First-principles data

At the r2SCANh level, Sr3WN4 [Pmn21] shows a theoretical band gap of 3.09 eV. At the DFT-r2SCAN level, Ti3TaN4 [R-3m] shows a volume of 9.8 Å³ per atom. At the DFT-r2SCAN level, the (2-1-11) surface of Li10Zn8N9 [P31m] shows a surface energy of 0.90 J/m². According to r2SCAN+rVV10, the (201) Pb2HfS4 surface [Pbam] has a surface energy of 0.43 J/m². According to DFT-r2SCAN, the (120) WMoCo2B2 surface [Pmn21] (remark: on (120), next to B, Co, Mo and W) has an energy of N2's fragments side by side in r2SCAN of -2.49 eV. According to DFT-r2SCAN, PdAl4F15 [C2] has a shear modulus of 54 GPa and a Young's modulus of 119 GPa. According to DFT-r2SCAN, the (24-61) Ta6WN7 surface [P-6] has a surface energy of 2.93 J/m². According to r2SCAN+rVV10, Mg3S8 [R-3] has a shear modulus of 17 GPa and a Young's modulus of 46 GPa. According to DFT-r2SCAN, the (107) Lu3Y4Pd4 surface [I4/mmm] has a surface energy of 1.24 J/m². At the DFT-r2SCAN level, CoNiGe [P63/mmc] shows an energy of formation of -0.07 eV per atom. At the DFT-HSE06 level, K4CuCl5 [P21/m] shows a theoretical least direct gap of 4.41 eV. According to DD-RSH-CAM with spin-orbit coupling, magnesium metastannate [P-31c] has a theoretical band gap of 5.77 eV. When MgSnO3 (phase not stated) is measured, the optical gap is 3.38 eV (film, direct allowed, spray-deposited from 1:1 Mg:Sn solution, annealed at 500 C, Tauc plot).